Computed values

According to r2SCAN+rVV10, the etch step *AlF + *NH + HF(g) → *AlF-F + *NH-H (HF splitting its H-F bond over AlF and NH) on AlN(10-10) with each surface Al terminated by one F and each surface N by one H (computational cell spanning 0.93 nm² in the surface plane) has a Al-F distance at the transition state (a bond that the reaction forms) of 1.90 Å, a N-H distance at the transition state (a bond that the reaction forms) of 1.19 Å, a scissile F–H bond length in the transition structure of 1.22 Å and a TS imag. freq. (lower limit) of 318 cm^-1.